hexagonal Hf₃ZrV₂N₆ (space group P6̄m2, no. 187) | SCAN (remark: doubtful: it includes the strain energy of another functional's geometry) | energy of formation -1.50 eV per atom
cubic Cu₆MgAl (space group Fm3̄m, no. 225) | PET-OMat-S (machine-learned potential) | energy of formation -0.12 eV per atom
hexagonal LaIrCu (space group P6̄m2, no. 187) | GAM (remark: doubtful: it relaxed to a cell whose proportions differ from the given one's by over 8%) | energy of formation -0.08 eV per atom
monoclinic BaCuAuF₆ (space group C2, no. 5) | PBEsol | energy of formation -2.07 eV per atom
orthorhombic BiNbO₄ (space group Cmc2₁, no. 36) | HSE06 | energy of formation -2.12 eV per atom
trigonal Hf₂Ti₃ZrN₆ (space group P3̄m1, no. 164) | PET-MAD-S 1.6 (machine-learned potential) | energy of formation -1.94 eV per atom
tetragonal Cs₂CaMgBi₂ (space group P4̄m2, no. 115) | r2SCAN | energy of formation -0.78 eV per atom
tetragonal MgZnGa₆ (space group P4/mmm, no. 123) | r2SCAN | energy of formation 0.05 eV per atom
monoclinic K₂Na₂GeO₄ (space group C2/m, no. 12) | r2SCAN | energy of formation -1.48 eV per atom
trigonal Hg₂Zn₂S₃Te (space group P3m1, no. 156) | MACE-MPA-0 (machine-learned potential) | energy of formation -0.36 eV per atom
orthorhombic SrCaCdAsSb (space group Cmc2₁, no. 36) | SevenNet-0+D3(BJ) (machine-learned potential) | energy of formation -0.92 eV per atom
CaRuSi2 (space group P4/mmm) | WC | energy of formation -0.45 eV per atom
orthorhombic TaHfMo₂P₄ (space group Pmm2, no. 25) | PET-OMAD-S (machine-learned potential) | energy of formation -0.94 eV per atom
tetragonal CaPdAlSi₂ (space group I4̄m2, no. 119) | LDA (remark: doubtful: it includes the strain energy of another functional's geometry) | energy of formation -0.69 eV per atom
half-Heusler VCoGe | r2SCAN | energy of formation -0.40 eV per atom
orthorhombic Hf₂CuNi (space group Amm2, no. 38) | PBEsol | energy of formation -0.30 eV per atom
Pb5S2Se3 (space group R-3m) | PET-OMAD-S (machine-learned potential) | energy of formation -0.54 eV per atom
In2B2P3As (space group P-4m2) | HSE06 | energy of formation 0.03 eV per atom
rhombohedral CsIrS₂ (space group R3̄m, no. 166) | PBEsol | energy of formation -0.42 eV per atom
monoclinic Li₂CaThTe₄ (space group P2/m, no. 10) | optB86b-vdW (remark: doubtful: it includes the strain energy of another functional's geometry) | energy of formation -1.26 eV per atom
tetragonal Mg₃ZnO₄ (space group P4/mmm, no. 123) | r2SCAN | energy of formation -2.67 eV per atom
rhombohedral KCu₄P₃ (space group R3̄m, no. 166) | r2SCAN | energy of formation -0.17 eV per atom
In3AlPSb3 (space group R3m) | rev-vdW-DF2 (remark: doubtful: it includes the strain energy of another functional's geometry) | energy of formation -0.11 eV per atom
tetragonal Zr₂Zn (space group I4/mmm, no. 139) | TPSS | energy of formation -0.18 eV per atom